First-principles data

1. hydroxyl-covered monoclinic HfO2(001) with a bridging OH density of 7.6 × 10¹⁴ cm⁻², intact adsorbed PH3, coverage 0.95 × 10¹⁴ cm⁻²: r2SCAN on r2SCAN+rVV10 geometries shift of the vacuum level by the adsorbate (relative to the adsorbate-free surface) -0.45 eV